Simulation summary

HSE06+D3 run on RaCdSiTe4 (P2) finished: formation energy = -0.65 eV/atom
r²SCAN run on Pb3Sb4O13 (R3m) finished: formation energy = -1.52 eV/atom
HSE run on LiBe(SO4)F (No. 5) finished: formation energy = -2.20 eV/atom
r2SCAN+rVV10 run on PbF2 (No. 189) finished: formation energy = -2.58 eV/atom; vs experiment: PbF2 (orthorhombic, Pnma): formation enthalpy -677 kJ/mol, or -2.339 eV/atom (298 K)
GGA-PBE run on NaLiBeCl4 (No. 40) finished: formation energy = -1.68 eV/atom
r2SCAN+rVV10 run on Ba2RhIrN2 (No. 136) finished: formation energy = -0.66 eV/atom
r²SCAN run on CsSrCrUO6 (F-43m) finished: formation energy = -2.82 eV/atom
r2SCAN+U run on Co3V2O8 (No. 12) finished: formation energy = -1.92 eV/atom